Calculated properties

DFT (r2SCAN) run on Y2Ir2In3 [#12] finished: electrons per atom (filled shells, Y 4d) = 2.0, band centre from the Fermi level (filled shells, Y 4d) = -2.52 eV, electrons per atom (filled shells, Ir 5d) = 8.1, band centre from the Fermi level (filled shells, Ir 5d) = -2.52 eV, electrons per atom (filled shells, In 5s) = 1.1, band centre from the Fermi level (filled shells, In 5s) = -6.27 eV
DFT (r2SCAN) run on TaNiP [#11] finished: colour CIELAB (L*) = 75, colour CIELAB (a*) = 0.00, colour CIELAB (b*) = -2, colour CIELAB (C*) = 2